Within r2SCAN meta-GGA, Ti2Ta2Nb3B4C4 [Immm] is found to have a net magnetization of 0.00 μB per atom.

Within r2SCAN meta-GGA, Mg2Cu(0 1 2) surface [Fddd] is found to have a WF of 3.77 eV.